lead bromide, atomically thin sheet
functional: DFT (LDA)
lattice constant a: 4.293 Å
mean nearest-neighbor separation: 2.990 Å
separation of the outermost nuclei along the surface normal: 3.345 Å
average distance from Br to its 3 nearest neighbors: 2.990 Å

orthorhombic indium vanadate
functional: revPBE
calculated E_gap: 2.78 eV

GST124 (space group R3m, rhombohedral), atomically thin sheet, 1L nanosheet
functional: rev-vdW-DF2
remark: doubtful
ionization potential (IP): 4.76 eV

Ti3NbCo8 (space group P-4m2, tetragonal), neutral missing Ti atom (V_Ti) (next to 12 Co and 4 Ti), 24 atoms per supercell, pure elements as reference
functional: DFT-PBEsol
defect formation enthalpy ΔHf: 3.15 eV

wurtzite magnesium telluride, (11-20) surface, 20.5 Å slab
functional: DFT-r2SCAN
remark: doubtful: it includes the strain energy of another functional's geometry
surface formation energy: 0.36 J/m^2

TiTa2NbO8 (space group Imm2, orthorhombic), (010) surface, 10.3 Å slab
functional: MACE-MPA-0 (machine-learned potential)
surface formation energy: 0.77 J/m^2

ordered Zr0.75Ti0.25Se2 (space group Pmm2, orthorhombic), atomically thin sheet, 1L nanosheet
functional: PBE+D3(BJ)
calculated minimum vertical band gap: 0.552 eV

BaAsBr (space group Cc)
functional: DFT-HSE06
calculated minimum vertical band gap: 0.812 eV

Ag3Pb3AuSb (space group Pmm2)
functional: revPBE
calculated E_gap: 0.00 eV

sodalite-type magnesium oxide, (001) surface, 6.6 Å slab
functional: DFT-r2SCAN
ionization potential (IP): 4.30 eV
lab value: MgO (Fm-3m): ionisation energy 9.1 eV (UPS)

Mg5ZnS6 (space group Cmmm, orthorhombic), neutral missing Mg atom (V_Mg) (site 3 of 3), periodic cell with 24 atoms
functional: rSCAN
remark: doubtful: the moment doesn't fit the electron count, so bands are partly filled on this k-mesh
calculated largest spacing between adjacent energy levels near the Fermi level: 2.313 eV
calculated electronic gap between occupied and empty levels: 0.000 eV

Ga3AlS6 (space group Cm)
functional: DFT-HSE06
calculated minimum vertical band gap: 2.197 eV